{"compound": "(010) surface of fluorinated β-Ga2O3, 11.6 F atoms/nm²", "system": "reaction Ga* + 3 F* + HCl(g) → Ga vacancy + GaF2Cl(g) + HF(g) at a top Ga atom (originally bonded to 3 F and 2 O), cell area 1.37 nm²", "method": "r2SCAN+rVV10", "remark": "this method missed its lab check on which materials etch; the surface is metastable, as it has a lower form", "overall reaction energy, normalized per atom removed [eV]": 4.55}